DFT results

Task: estimate the OFR2 result for hexagonal HfZrMoN₃ in P6₃mc, no. 186.
Answer: electronic density of states near the Fermi level (within about 0.4 eV) 0.465 states/eV per atom